aqueous cleavage of the Si-P bond of SiF3-PH2 (a cluster model of phosphorus-doped silicon) by HF, associative pathway, 3 additional explicit waters, etchant concentration 1 mol/L / ωB97M-V/SMD//B3LYP-D4 (remark: this method missed its lab check; the change with temperature is unreliable) / Gibbs free energy barrier at 80 °C (largest rise from the reactants or any preceding minimum) 48.1 kJ/mol / base-10 logarithm of the per-bond Eyring rate in s⁻¹ at 80 °C and an etchant concentration of 1 mol L⁻¹ 5.7
Pd2Si (P-62m), Cr on Pd's site, the lowest of the inequivalent sites / optB86b-vdW on r2SCAN geometries (remark: not checked against measurements) / heat of solution of chromium (references: bulk Cr and bulk Pd) 1.40 eV